Simulation summary

With PET-OMAD-S (machine-learned potential), we obtain for Ca2CuNSr (P4/mmm) a formation energy of -0.37 eV/atom.
With r²SCAN, we obtain for Hg2SeTe2Zn (Cm) a formation energy of -0.35 eV/atom.
Calculations on PdPtSi4Zr4 (C2/m) with GGA-PBEsol yield a formation energy of -1.07 eV/atom.
Calculations on BiSe3Tl3 (R3m) with r²SCAN yield a formation energy of -0.43 eV/atom.
With r²SCAN, we obtain for AgAl2CuS4 (I-4) a formation energy of -0.95 eV/atom.
With r²SCAN, we obtain for La2SbTe (R-3m) a formation energy of -1.73 eV/atom.
Calculations on S2Te2WZr (P3m1) with rev-vdW-DF2 yield a formation energy of -0.73 eV/atom.
With HSE, we obtain for CuNiSi2Zr (I-4m2) a formation energy of -0.72 eV/atom.
With RPA@r2SCAN, we obtain for Na3VS2Se2 (Fmm2) a formation energy of -1.15 eV/atom.
Calculations on InGe (Fd-3m) with PET-OMAD-S (machine-learned potential) yield a formation energy of 0.19 eV/atom.
With LDA, we obtain for CdMg3S3Te (R3m) a formation energy of -1.14 eV/atom.
With GGA-PBEsol, we obtain for Ga3InN3Sb (Pm) a formation energy of 0.00 eV/atom.
Calculations on O3P2Zr3 (Cmcm) with SevenNet-l3i5 (machine-learned potential) yield a formation energy of -2.08 eV/atom.
Calculations on AlGa3Si2O10 (Pnn2) with r²SCAN yield a formation energy of -2.61 eV/atom.
With r²SCAN, we obtain for AsIn3P2 (P3m1) a formation energy of -0.38 eV/atom.
With HSE, we obtain for AgRhS2 (P3m1) a formation energy of -0.48 eV/atom.
With r2SCAN+D3(BJ), we obtain for HfI6V (P-31m) (remark: not the ground state) a formation energy of -1.24 eV/atom.
With r2SCAN+SOC, we obtain for AgCdSn (I4mm) a formation energy of 0.09 eV/atom.
Calculations on Bi2In2S (R-3m) with SevenNet-l3i5 (machine-learned potential) (remark: doubtful: it relaxed to a cell whose proportions differ from the given one's by over 8%) yield a formation energy of 0.08 eV/atom.
With PET-OMat-S (machine-learned potential), we obtain for CsPSr (R-3m) a formation energy of -0.43 eV/atom.
With SevenNet-0 (machine-learned potential), we obtain for Mo2CoP (Amm2) (remark: doubtful: it relaxed to a cell whose proportions differ from the given one's by over 8%) a formation energy of -0.37 eV/atom.
With GGA-PBEsol, we obtain for N4NbTi2Zr (Pmm2) a formation energy of -1.68 eV/atom.
With HSE, we obtain for TaAlSi (P3212) (remark: doubtful: it includes the strain energy of another functional's geometry) a formation energy of -0.41 eV/atom.
Calculations on As3Ga3InP (Pm) with r²SCAN yield a formation energy of -0.43 eV/atom.
Calculations on SiTaZn2 (P4/mmm) with AM05 yield a formation energy of -0.10 eV/atom.
Calculations on F2H4P2Sn (C2/m) with vdW-DF3-opt2 (remark: doubtful: it includes the strain energy of another functional's geometry) yield a formation energy of -0.65 eV/atom.
With HSE, we obtain for Cd3HgBe2Te6 (P3m1) a formation energy of -0.42 eV/atom.
Calculations on BiIn2LaSTe3 (Pm) with PET-OMat-S (machine-learned potential) yield a formation energy of -0.69 eV/atom.
Calculations on AsNbO4 (Cmc21) with HSE yield a formation energy of -1.99 eV/atom.
Calculations on HfZr4TiSn2 (C2/m) with LDA (remark: doubtful: it includes the strain energy of another functional's geometry) yield a formation energy of -0.34 eV/atom.
With LDA, we obtain for Ga2S2Te (I41md) (remark: doubtful: it includes the strain energy of another functional's geometry) a formation energy of -0.63 eV/atom.
Calculations on Ag2BiCl6Tl (R3) with r²SCAN yield a formation energy of -0.96 eV/atom.